Calculated properties

Task: estimate the r²SCAN result for Ba2Bi2O5 (barium bismuth oxide) (space group P2_1/c, monoclinic).
Answer: d_min(Ba–first shell) 2.580 Å and maximum first-shell bond length around barium 3.203 Å

Q: What does r²SCAN give for Ba3Bi2O7 (space group I4/mmm) (remark: doubtful: two programs disagree under PBEsol)?
A: The d_min(Ba–first shell) is 2.532 Å.

Task: estimate the HSE result for Ba2LaTaO6 (space group R-3) (remark: doubtful: the cell's symmetry or starting geometry may have kept it from a lower structure).
Answer: d_min(Ba–first shell) 2.706 Å and maximum first-shell bond length around barium 2.706 Å

Task: estimate the r²SCAN result for Ba2CuAg3O4 (barium copper silver oxide) (space group C2/m, monoclinic).
Answer: d_min(Ba–first shell) 2.552 Å and maximum first-shell bond length around barium 2.967 Å

Q: What does GGA-PBEsol give for Ba5YC6 (space group C2/m)?
A: The d_min(Ba–first shell) is 2.773 Å.

Task: estimate the HSE result for Ruddlesden-Popper Ba2ZrO4 (space group I4/mmm) (+3% shear strain between [001] and [100]) (remark: doubtful: two programs disagree under PBEsol).
Answer: d_min(Ba–first shell) 2.624 Å

Task: estimate the r²SCAN result for BaNbP2O8 (space group P-3m1) (+3.38% shear strain between [0001] and [1-100]) (remark: doubtful).
Answer: d_min(Ba–first shell) 2.868 Å

Q: What does r²SCAN give for barium ozonide (space group C2/c, monoclinic)?
A: The d_min(Ba–first shell) is 2.769 Å and the maximum first-shell bond length around barium is 2.945 Å.

Task: estimate the r²SCAN result for BaCaCu8P4 (space group C2/m).
Answer: d_min(Ba–first shell) 3.277 Å and maximum first-shell bond length around barium 3.520 Å